Computed values

## H/Si(110) (H-capped everywhere but the reacting site), band of the Si-P stretch of PH2 bonded to Si (mixed with the motion of the slab's own bonds; one mode per cell) at the reacting site after the step PH3(g) → PH2* + H* (at two bonded surface atoms (bare Si and bare Si)), simulation cell of 1.3 nm²
rev-vdW-DF2 results
remark: not checked against measurements; the product may have lower forms
surface-normal component of the infrared intensity per cell: 1.6 km/mol

## amorphous SiO<sub>2</sub> with 4.1 OH/nm², band of the O-H stretch of hydrogen-bonded OH bonded to Si (the higher in wavenumber of 2 such; 2 modes per cell), simulation cell of 1.5 nm²
HSE06-D3(BJ) results
remark: not checked against measurements; one small patch, and a learned potential made the glass
surface-normal component of the infrared intensity per cell: 20 km/mol